a-HfO2 functionalized with OH at 6.7 groups/nm², surface Hf atom (bonded to 6 O, and to Cl of the adsorbate; 1.3 Å below the adsorbate-free surface's top heavy atom) beside reacted SiH3Cl (split into SiH3 (on O) and Cl (on Hf)), θ = 0.84 nm⁻² by HSE06 ΔSCF on r2SCAN+rVV10 geometries (remark: its lab check passed, but had no case like this; one small patch, and a learned potential made the glass; other products may be lower; less sure for a transition metal in a compound) => ΔBE(Hf 4f7/2) vs. the substrate peak 0.94 eV